Simulation summary

compound & symmetry & case & method & remark & min. Al-Al distance at max. stress (neighbors defined at zero strain) [Å] & longest Al–Al bond length at peak stress (bonds as defined in the unstrained crystal) [Å] & d_min(V–C) at peak stress (neighbor pairs of the unstrained lattice) [Å] & length of the longest original V–C bond at the stress maximum [Å] & d_min(V–Al) at peak stress (neighbor pairs of the unstrained lattice) [Å] & length of the longest original V–Al bond at the stress maximum [Å] \\
\hline
vanadium aluminum carbide (V2AlC) & P63/mmc & MAX-phase structure, in tension along [2-1-10], other stresses relaxed & r2SCAN & run without spin, though a magnetic state lies lower at the highest stress; past the first instability in r2SCAN & 3 & 3.53 & 1.95 & 2.17 & 2.77 & 2.78 \\